Formula & Space group & System & Functional & Remark & Result \\
\hline
KTl2Br3 & Immm & (010) surface plane, 9.8 Å thin film & r2SCAN & - & surface energy σ 0.1 J/m2 \\
K3BAs2 & C2/c & - & HSE06 & - & mean atomic volume 32 Å³ per atom \\
L12 TiPd3 & Pm-3m & Na substituting for Ti, 25% Na & HSE06 & doubtful: the average over energy may be far from the value at the Fermi level itself, and can even change the other way & density of electronic states g(E) within roughly 0.4 eV on either side of the Fermi level 0.484 states/eV per atom \\
InGaO2 & R-3m & (10-10) surface, 4.3 Å film & PBEsol & - & surface energy σ 1.0 J/m2 \\
Sc5Ag4Zn & P4/mmm & - & SOGGA & - & density of electronic states g(E) within roughly 0.2 eV on either side of the Fermi level 0.835 states/eV per atom \\
Nb6CN2 & P-31m & (10-10) surface plane, 18.4 Å thin film & r²SCAN+SOC & - & workfunction 3.6 eV \\
Ca3AlO & Pm-3m & Zn incorporated on the Ca sublattice, 1 out of 24 & r²SCAN+SOC & - & density of electronic states g(E) within roughly 0.4 eV on either side of the Fermi level 0.485 states/eV per atom \\
FrLuSe2 & - & (11-20) film, ~8 Å thick, indexed on the ordered crystal's axes, outermost Fr replaced by Cs & HSEsol & - & calculated band gap 2.9 eV \\
TaZn3 & P4/mmm & W incorporated on the Ta sublattice, 1 out of 8 & PBEsol & - & unit-cell parameter a 2.829 Å; unit-cell edge length c 7.238 Å; ⟨dNN⟩ (dopant site, 12-fold coordination) 2.776 Å; ΔV/V (per-atom volumes) -0.423 % \\
CaZnP & C2/m & - & N12 & - & mean atomic volume 20 Å³ per atom \\
Pt4CuAl3 & Fmmm & (100) surface, 9.9 Å film & HSE06 & - & workfunction 4.9 eV \\
MgY3Sc3Se8 & R-3m & neutral Sc interstitial, 30-atom cell, from the pure elements & PBEsol & - & formation energy E_f -0.5 eV \\
Rb2RuI6 & Fm-3m & (111) surface, 12.7 Å film & r2SCAN & - & mean NN distance 2.973 Å; extent of the slab's atomic coordinates along the surface normal 9.728 Å; minimum atomic pair distance r_min 2.702 Å \\
MoCo3Al2 & P4/mmm & (110) surface plane, 9.7 Å thin film & MACE-MPA-0 (machine-learned potential) & - & surface energy σ 2.3 J/m2 \\
Rb4MoS4 & P-43m & - & PBEsol & - & largest on-site spin moment 1.295 μ_B \\
Na2LiRhH6 & Fm-3m & - & PBEsol+DMFT & - & maximum dynamically screened moment of a d shell in the paramagnetic state 0.000 μ_B; highest instantaneous on-site magnetic moment of the d electrons 1.046 μ_B \\